GGA-PBEsol predicts that K at the Mg position (KMg) in B1 MgO (charge -1) has a K-O bond length (6 nearest O atoms) of 2.29 Å and a spring constant along the K–O axis for each of the 6 nearest O atoms of 6.2 eV/Å².